rev-vdW-DF2 run on bare (111)-oriented platinum surface, ordered monolayer of the carboxylic acid C11H5F17O2 (R-COOH → RCOO* + ½ H2, R = 1H,1H,2H,2H-perfluorodecyl), packing density 2.5 molecules/nm², 1 per supercell (remark: this kind of calculation missed its lab check; such changes were mostly too negative) finished: work function shift ΔΦ on coating = 0.00 eV
optB88-vdW on rev-vdW-DF2 geometries run on bare (0001)-oriented titanium surface, ordered monolayer of the carboxylic acid C5H10O2 (R-COOH → RCOO* + ½ H2, R = butyl), packing density 3.85 molecules/nm², 2 per supercell (remark: this kind of calculation missed its lab check; r2SCAN+rVV10's magnetism here may be an artefact; such changes were mostly too negative; noisy by about 0.05 eV; a carboxylate has bent over, and binds through its carbon too; without spin, though the layer may be magnetic) finished: work function shift ΔΦ on coating = -1.46 eV